Calculated properties

| compound | space group | case | method | result |
|---|---|---|---|---|
| Sc6RhAs2 | P31m | - | AM05 | electronic density of states near the Fermi level (within about 0.4 eV) 1.176 states/eV per atom |
| TiPdIn | P63/mmc | neutral Pd-on-Ti antisite, 36-atom cell | HSE06 hybrid DFT | electronic density of states near the Fermi level (within about 0.4 eV) 0.450 states/eV per atom |
| Pt2ZnGa2 | P-3m1, trigonal | - | MS-B86bl | electronic density of states near the Fermi level (within about 0.4 eV) 0.305 states/eV per atom |
| ZrW2Mo3N6 | P312 | - | MS-PBEl | electronic density of states near the Fermi level (within about 0.4 eV) 0.437 states/eV per atom |
| Nb2VMo | F-43m, cubic | neutral Mo-on-Nb antisite defect (next to 4 Mo and 4 Nb), 32-atom host supercell | DFT (PBEsol) | electronic density of states near the Fermi level (within about 0.4 eV) 1.156 states/eV per atom |
| SrCu3 | C2/m, monoclinic | neutral N in an interstitial position, 36-atom host supercell | AM05 | electronic density of states near the Fermi level (within about 0.4 eV) 0.430 states/eV per atom |
| Co2SnGe | P21/c | - | r2SCAN meta-GGA | electronic density of states near the Fermi level (within about 0.4 eV) 0.762 states/eV per atom |
| Y2Pd3PtGe4 | C222, orthorhombic | Ni substitutional on Pd (5-fold site), site fraction 1/9 | DFT (PBEsol) | electronic density of states near the Fermi level (within about 0.4 eV) 0.497 states/eV per atom |
| MnPtCu2 | P4/mmm, tetragonal | neutral Mn-on-Pt antisite defect, 32-atom host supercell | BEEF-vdW | electronic density of states near the Fermi level (within about 0.4 eV) 0.450 states/eV per atom; spin polarization ratio near the Fermi energy -40.15 %; cell spin magnetic moment 38.71 μ_B; largest on-site spin moment 3.822 μ_B |
| YPt2Ni3 | P6/mmm | - | DFT (PBEsol) | electronic density of states near the Fermi level (within about 0.4 eV) 1.057 states/eV per atom |
| HfTi3In2Al2 | I4mm, tetragonal | - | r2SCAN meta-GGA | electronic density of states near the Fermi level (within about 0.4 eV) 0.713 states/eV per atom; Hill-averaged shear modulus G_H 64.56 GPa; Young's modulus (Voigt–Reuss–Hill average) 162.5 GPa; ΔH_mix relative to Ti2InAl (P4/mmm) and Hf2InAl (P4/mmm) 4.183 meV/atom; ν_VRH 0.258; polycrystalline longitudinal elastic wave velocity v_l 5.343 km s⁻¹ |
| Hf9Zr3N5F | Cm | middle pair | DFT (PBEsol) | electronic density of states near the Fermi level (within about 0.4 eV) 0.614 states/eV per atom |